Calculated properties

When AlNdBaO<sub>4</sub> (P2<sub>1</sub>2<sub>1</sub>2<sub>1</sub>) is calculated with r2SCAN, the shear modulus is 63 GPa and the modulus of elasticity in tension is 160 GPa. When Lu2CrO6 (C2/c) is calculated with r2SCAN, the shear modulus is 42 GPa and the modulus of elasticity in tension is 112 GPa. When orpiment (As2S3) (P21/c) is calculated with r²SCAN+rVV10, the shear modulus is 14 GPa and the modulus of elasticity in tension is 34 GPa. In experiments on As2S3 (amorphous), the shear modulus is 6 GPa and the Young's modulus is 15.861 GPa. When Sr<sub>3</sub>NaSiS<sub>3</sub> (I-43m) is calculated with r2SCAN, the shear modulus is 25 GPa and the modulus of elasticity in tension is 62 GPa. When Mo<sub>2</sub>GeB<sub>2</sub> (I-4m2) is calculated with r2SCAN, the shear modulus is 128 GPa and the modulus of elasticity in tension is 319 GPa. We ran r2SCAN on Nb<sub>2</sub>La<sub>3</sub>N<sub>6</sub> (I4/mmm) and found that its shear modulus is 83 GPa and its modulus of elasticity in tension is 213 GPa. When FeMg (P6/mmm) is calculated with PBEsol, the shear modulus is 39 GPa and the modulus of elasticity in tension is 97 GPa. We ran r²SCAN+rVV10 on ErKTe<sub>2</sub> (R-3m) and found that its shear modulus is 21 GPa and its modulus of elasticity in tension is 53 GPa. When Na<sub>6</sub>CrO<sub>8</sub> (P2<sub>1</sub>/c) is calculated with r2SCAN, the shear modulus is 17 GPa and the modulus of elasticity in tension is 45 GPa. We ran r²SCAN+rVV10 on WTeS (Cm) and found that its shear modulus is 27 GPa and its modulus of elasticity in tension is 67 GPa. We ran r²SCAN+U on MgMo2O5 (Cmcm) and found that its shear modulus is 60 GPa and its modulus of elasticity in tension is 160 GPa. When MgTlI<sub>3</sub> (Pnma) is calculated with r2SCAN, the shear modulus is 10 GPa and the modulus of elasticity in tension is 24 GPa. When NiGaSn (R-3m) is calculated with r2SCAN, the shear modulus is 41 GPa and the modulus of elasticity in tension is 110 GPa. We ran r²SCAN+rVV10 on Y<sub>2</sub>SrTe<sub>4</sub> (I-42d) and found that its shear modulus is 22 GPa and its modulus of elasticity in tension is 52 GPa. We ran r2SCAN on ZnPdSe2 (P42/mmc) and found that its shear modulus is 14 GPa and its modulus of elasticity in tension is 38 GPa. We ran r²SCAN+U on VCrTeO<sub>6</sub> (P4<sub>2</sub>nm) and found that its shear modulus is 110 GPa and its modulus of elasticity in tension is 283 GPa. When VHfSi<sub>2</sub> (Pbam) is calculated with r2SCAN, the shear modulus is 118 GPa and the modulus of elasticity in tension is 285 GPa. We ran r2SCAN on Ru<sub>4</sub>VGe<sub>3</sub> (Im-3m) and found that its shear modulus is 99 GPa and its modulus of elasticity in tension is 263 GPa. When Zr<sub>6</sub>Bi<sub>2</sub>O<sub>15</sub> (P-1) is calculated with r2SCAN, the shear modulus is 63 GPa and the modulus of elasticity in tension is 162 GPa. When PtIr<sub>5</sub>Os<sub>2</sub>Mo<sub>2</sub> (C2/m) is calculated with r2SCAN, the shear modulus is 183 GPa and the modulus of elasticity in tension is 471 GPa. When CoTi<sub>2</sub>O<sub>10</sub>P<sub>2</sub> (P2<sub>1</sub>/c) is calculated with r²SCAN+U, the shear modulus is 57 GPa and the modulus of elasticity in tension is 145 GPa. When LiY2CuSe4 (P2/m) is calculated with r2SCAN, the shear modulus is 28 GPa and the modulus of elasticity in tension is 70 GPa. We ran r²SCAN+rVV10 on TcBi<sub>30</sub>PbSe<sub>40</sub>S<sub>8</sub> (P1) and found that its shear modulus is 17 GPa and its modulus of elasticity in tension is 42 GPa. When Ca3MgSe4 (Pm-3m) is calculated with r²SCAN+rVV10, the shear modulus is 38 GPa and the modulus of elasticity in tension is 94 GPa. We ran r2SCAN on orthorhombic Mn<sub>2</sub>B (Fddd) and found that its shear modulus is 181 GPa and its modulus of elasticity in tension is 428 GPa. When Ba5Sr3Ca8Si8 (Pm) is calculated with r²SCAN+rVV10, the shear modulus is 22 GPa. We ran r2SCAN on W<sub>3</sub>HfN<sub>6</sub> (P6<sub>3</sub>/mcm) and found that its shear modulus is 145 GPa and its modulus of elasticity in tension is 362 GPa. We ran r2SCAN on Ru<sub>4</sub>SrCsAs<sub>4</sub> (P4/mmm) and found that its shear modulus is 32 GPa and its modulus of elasticity in tension is 83 GPa. We ran r2SCAN on Nb<sub>3</sub>BiLi<sub>4</sub>O<sub>12</sub> (R3) and found that its shear modulus is 74 GPa and its modulus of elasticity in tension is 184 GPa. We ran r2SCAN on RhSrAsF (P4/nmm) and found that its shear modulus is 35 GPa and its modulus of elasticity in tension is 92 GPa. We ran r2SCAN on PdK<sub>2</sub>C<sub>2</sub> (P-3m1) and found that its shear modulus is 16 GPa and its modulus of elasticity in tension is 42 GPa. We ran r²SCAN+rVV10 on W<sub>2</sub>NiLa<sub>6</sub>O<sub>13</sub>Cl<sub>5</sub> (P-1) and found that its shear modulus is 52 GPa and its modulus of elasticity in tension is 133 GPa.